wurtzite AlN (space group P63mc), interstitial O, charge -2 by r2SCAN -> distance from O to Al (the 4th to 6th nearest Al) 2.44 Å, stretching force constant between O and Al (the 4th to 6th nearest Al) -3.2 eV/Å²
zinc-blende AlP (space group F-43m), O on P's site, charge +1, O relaxed off the site by r2SCAN -> distance from O to Al (the 3 nearest Al among the neighbors of O and of its starting site) 1.93 Å, stretching force constant between O and Al (the 3 nearest Al among the neighbors of O and of its starting site) 3.6 eV/Å², distance from O to Al (the 4th nearest Al among the neighbors of O and of its starting site) 3.42 Å, stretching force constant between O and Al (the 4th nearest Al among the neighbors of O and of its starting site) -0.8 eV/Å²
zinc-blende AlAs (space group F-43m), interstitial O, neutral by PBEsol (remark: from a small supercell, whose images affect the defect strongly) -> distance from O to Al (the nearest Al) 1.71 Å, distance from O to As (the nearest As) 1.79 Å, distance from O to As (the 2nd nearest As) 2.96 Å, distance from O to Al (the 2nd nearest Al) 2.96 Å, distance from O to Al (the 3rd nearest Al) 3.11 Å
cubic aluminum antimonide (AlSb) (space group F-43m), O at the Sb position, charge -1, O relaxed off the site by PBEsol -> distance from O to Al (the 2 nearest Al among the neighbors of O and of its starting site) 1.87 Å, stretching force constant between O and Al (the 2 nearest Al among the neighbors of O and of its starting site) 6.3 eV/Å², distance from O to Al (the 3rd nearest Al among the neighbors of O and of its starting site) 1.96 Å, stretching force constant between O and Al (the 3rd nearest Al among the neighbors of O and of its starting site) 2.8 eV/Å², distance from O to Al (the 4th nearest Al among the neighbors of O and of its starting site) 3.28 Å, stretching force constant between O and Al (the 4th nearest Al among the neighbors of O and of its starting site) 0.3 eV/Å²